Simulation summary

AlZnAsS (11-20) surface (R3m, rhombohedral) / the study of adsorption in HSE06+D4 (starting from r2SCAN's structures) / adsorption energy of O by HSE06+D4 0.18 eV / adsorption energy of S by HSE06+D4 -0.20 eV / adsorption energy of O less that of S by HSE06+D4 0.384 eV
β-YbLaS<sub>3</sub> (011) surface / r2SCAN+rVV10 / work function 6.22 eV
In2SnS (I-42d), (001) surface / r2SCAN+rVV10 / surface energy 0.60 J/m2
Co2InSn (Fm-3m) / r2SCAN / shear modulus 61 GPa / Young's modulus 159 GPa
SrCaLa8Si6O26 (P3) / HSE06 / theoretical band gap 6.47 eV
Bi<sub>4</sub>As<sub>2</sub>Se<sub>3</sub> (P-3m1, trigonal) / r2SCAN+rVV10 / formation energy -0.23 eV/atom
Nb2InC MAX phase (P63/mmc) / r2SCAN / density 8.20 g/cm³ / energy above competing phases -49 meV/atom / cohesive energy 6.23 eV/atom / states at Fermi level 0.42 per eV per atom; vs lab value: density = 8.3 g/cm³ (theoretical density from lattice parameters)
BaSi2 (I41/amd) / r2SCAN / net magnetic moment 0.00 μB/atom
reidite (ZrSiO4) (I41/a) / r2SCAN / net magnetic moment 0.00 μB/atom
Sc16Ge15VO56 (R-3m) / r2SCAN (remark: the magnetic order is undecided) / net magnetic moment 0.01 μB/atom
V<sub>5</sub>CsSe<sub>8</sub> (C2/m, monoclinic) / r2SCAN+rVV10 / net magnetic moment 0.71 μB/atom
SnRb<sub>2</sub>Sb<sub>2</sub>Se<sub>6</sub> (P-3, trigonal) / QSGW with the vertex / band gap by QSGW with the vertex 1.53 eV / least direct gap by QSGW with the vertex 1.90 eV